r²SCAN ΔSCF on r²SCAN+rVV10 geometries run on pristine Pt(111), surface Pt atom (bonded to 9 Pt, and to O of the adsorbate; 0.1 Å above the adsorbate-free surface's top heavy atom; one of 3 alike) beside the adsorbed product of the step OH* → O* + H* (earlier: OH is adsorbed alone), adsorption density 0.94 nm⁻² (remark: the program warned about the relaxation's electronic state; the product may have lower forms) finished: BE(Pt 4f7/2) relative to the Fermi edge with single-line experimental calibration = 71.26 eV, Pt 4f7/2 chemical shift referenced to the substrate's own Pt 4f7/2 line = 0.20 eV, initial-state term of ΔEB(Pt 4f7/2) relative to the substrate line = 0.06 eV, relaxation contribution to the Pt 4f7/2 chemical shift with respect to the substrate peak = 0.14 eV